Calculated properties

At the HSE06 level, the complex formed by a carbon-on-oxygen substitution and a hydrogen interstitial defect (C_O–H_i) in β-Ga2O3 (O site with 3 Ga ligands, mean bond length 1.91 Å, net spin moment 0 μB when the charge is +1 and 1 μB when it is 0, metastable geometry at charge +1) (remark: a lower electronic state was found; one charge is never the lowest (negative U); one vibration describes it poorly; from an extrapolated curve; such values missed their lab check) shows a Huang–Rhys factor on the q = 0 potential energy surface, starting from the q = +1 structure of 57.
According to HSE06 ΔSCF on r2SCAN geometries, a Ga atom (neighbours O at 1.81, 1.83 and 1.85 Å; H at 1.67 Å; nearest metal Ga at 2.83 Å; 1.67 Å from the defect) at an O vacancy holding two H (charge +2; as one H on metal and a hydroxyl; the missing O was bonded to 3 Ga; nearest metals Ga at 1.8 Å, Ga at 1.8 Å, Ga at 2.5 Å, Ga at 3.3 Å and Ga at 3.4 Å) in amorphous GaZnO_x (Ga/Zn = 5/1) (remark: not checked against measurements; a learned potential made the glass; without the cell's charged background, about 0.2 eV higher per unit of positive charge) has a Ga 2p binding energy relative to the average for gallium in the defect-free film of 0.82 eV.
At the PBEsol ΔSCF on r2SCAN+rVV10 geometries level, a C atom (in CO; bonded to O, and to 3 W of the surface) of the adsorbed product of the step Ni(CO)4 → Ni(CO)3* + CO* on bare W(110) (coverage 0.88 per nm²) (remark: its lab check passed, but had no case like this; the product may have lower forms) shows a C 1s core-level binding energy relative to EF (calibrated against one experimental peak) of 285.02 eV.
At the RPBE//r2SCAN+rVV10 level, TiO2-terminated tetragonal SrTiO3(001), initially bare, with 2.5 O per nm² each replaced by 2 Cl (lateral cell area of 1.21 nm²) shows a change in the vacuum level from the unmodified surface, with potentials aligned deep in the slab of 1.70 eV.
According to HSE06, a sodium-on-aluminum substitution (Na_Al) in normal spinel MgAl2O4 (remark: the host's gap may be too narrow) has a (0/+) thermodynamic transition level above the valence band edge of 0.45 eV, a (0/+) thermodynamic transition level below the conduction band edge of 6.73 eV, a (-/0) thermodynamic transition level above the valence band edge of 1.30 eV and a (-/0) thermodynamic transition level below the conduction band edge of 5.88 eV.
According to ωB97M-V/SMD//B3LYP-D4 with no outer waters, [Ba(HO2)(H2O)8]⁺ in aqueous solution (capped square antiprismatic, singlet, ligand bound by 1 OH, protonated at coordinated O; ligand, in any protonation state: peroxide) has an energy of the highest occupied molecular orbital of -9.022 eV, a lowest unoccupied molecular orbital (LUMO) energy (state may be diffuse) of 0.281 eV, a solvation energy ΔE_solv in implicit solvent of -380.8 kJ mol⁻¹ and an electric dipole moment with respect to the center of mass of 18.76 D.
According to PBEsol on HSE06 geometries, the complex formed by a lanthanum-on-hafnium substitution and a tantalum-on-hafnium substitution (La_Hf–Ta_Hf) in ordered Hf0.5Zr0.5O2 (Pc) (polar orthorhombic phase, Hf and Zr in alternate (001) planes, charge +1, spin 1/2, about C1 symmetry, nucleus: O with 1 O at 2.08 Å, 2 Hf at 2.21 to 2.25 Å and 2 Zr at 2.22 to 2.33 Å, 2.08 Å from the atom with the most spin) (remark: a lower, rearranged state exists) has an a_iso(¹⁷O) of -46.4 MHz, a ¹⁷O anisotropic HFCC A_aniso (A∥ = A_iso + 2A_aniso) of -56.7 MHz, a ¹⁷O nuclear quadrupole coupling e²Qq/h of -5.18 MHz and a spin density integrated over the atom's Voronoi cell of 0.358 electrons.
At the PBEsol ΔSCF on r2SCAN+rVV10 geometries level, a C atom (in C12H14O3Y; bonded to H, O and 2 C) of the adsorbed product of the step O-Y(MeCp)2* + O3 → O-Y(MeCp)(MeCpO3)* (earlier: Y(MeCp)3 binds at O-H and loses MeCp as MeCpH) on OH-terminated α-cristobalite SiO2(101) bearing 4.9 single Si–OH groups per square nanometer (at a coverage of 0.61/nm²) (remark: not checked against measurements; the product may have lower forms) shows a core-level C 1s binding-energy shift (relative to C bonded to H, 2 C and Y in gaseous Y(MeCp)3, C-C 1.41 Å, C-Y 2.72 Å) of 2.24 eV.
At the r2SCAN level, an O atom (bonded to 1 Ga and 2 Zn; to 2 Ga and 2 Zn without the defect; 3.69 Å from the defect) at interstitial H (charge +1; as a hydroxyl; nearest metals Ga at 2.3 Å, Ga at 2.3 Å, Zn at 2.4 Å, Ga at 2.7 Å and Zn at 3.0 Å) in amorphous GaZnO_x (Ga/Zn = 1/1) (remark: not checked against measurements; a learned potential made the glass; includes a lasting rearrangement of the glass; without the cell's charged background, about 0.2 eV higher per unit of positive charge; with the core hole its sign may differ) shows an initial-state O 1s core-level shift (CLS) from the mean O binding energy in the defect-free film of 0.46 eV and a defect-induced initial-state shift in the O 1s binding energy of the same atom of -0.09 eV.
According to r2SCAN+rVV10, GaEt3 adsorbed on fluorinated rutile SnO2(110), with 4.7 terminal F and 4.7 bridging F per nm² (intact molecule, surface coverage 0.78 nm^-2) (remark: the gap nearly closes, so it's sensitive to the cell and method; at best metastable, as a reacted form is lower in r2SCAN+rVV10) has a net QTAIM charge of the adsorbate of 0.92 e, a VL shift upon adsorption of -2.58 eV and an absolute net spin population of the adsorbate from Hirshfeld analysis of 0.98 μ_B.
According to optB86b-vdW on r2SCAN geometries, a chromium-on-silicon substitution (Cr_Si) in MoSi2 (I4/mmm) (chemical potentials bounded by the elemental phases or spontaneous vacancy formation, competing compounds not considered) (remark: not checked against measurements; may not be converged with the cell's size) has a dissolution energy of Cr from bulk Cr (Mo-rich) of 1.74 eV and a dissolution energy of Cr from bulk Cr (Si-rich) of 2.43 eV.
At the PBEsol ΔSCF on r2SCAN+rVV10 geometries level, an O atom (in a molecule with no bond to the surface; bonded to H and C; accepting 2 H bonds from O, donating an H bond to O) of intact adsorbed BuOH on hydroxylated α-Al2O3(0001), with 15.3 bridging OH per nm² (coverage 0.73 per nm²) (remark: not checked against measurements) shows a core-level O 1s binding-energy shift (relative to O bonded to H and C in gaseous BuOH) of -1.95 eV.
According to harmonic transition-state theory on RPBE//rev-vdW-DF2, the reaction CoH(PF3)4* → Co(PF3)4* + H* on Si-terminated CoSi2(111) precovered with 2.7 N(CH3)2 per nm² (1.49 nm² cell) (remark: may be too fast, as any rise to the separated fragments isn't counted) has a log10 of the reactive sticking probability at 300 °C, assuming no blocking by the layer of -13.7.
At the HSE06 on r2SCAN geometries level, an extra Rh atom in amorphous Ta2O5 (charge 0, mean over cells) (remark: not checked against measurements; a learned potential made the glass) shows a diffusion barrier for 10 Å of travel starting at the global-minimum site of 1.17 eV.
According to harmonic transition-state theory on optB88-vdW//rev-vdW-DF2, the reaction Rh(acac)(cod)* → Rh(acac)* + cod* on Rh(111) precovered with 23.5 B per nm² (1.57 nm² cell, acac: acetylacetonate, cod: 1,5-cyclooctadiene) (remark: the same calculation in rev-vdW-DF2 missed its lab check on clean surfaces' barriers; the layer has a lower arrangement that the search missed; the barrier may be far too high, as the path may not begin at the reactant's lowest pose; the surface itself rearranges; the layer rearranges into a higher form than its reference, and a lower one may exist; the search may have missed a lower arrangement of the layer; the path may rise further; only an estimate, as no saddle converged; may be too fast, as any rise to the separated fragments isn't counted) has a log10 γ at 300 °C, γ = reaction probability per gas-surface collision of 0.0.
At the HSE06 level, a substitutional silver impurity (Ag_Ge) in diamond-cubic Ge (at the measured lattice, charge -2, spin 1/2, about Cs symmetry, nucleus: Ge with 4 Ge at 2.43 to 2.46 Å, 6.17 Å from the atom with the most spin) (remark: probably depends on the cell's size; sensitive to the k-mesh; the isotropic part lacks core polarization) shows a ⁷³Ge Fermi contact hyperfine interaction of -5.43 MHz and a ⁷³Ge dipolar hyperfine constant T (A∥ = a_iso + 2T) of -0.82 MHz.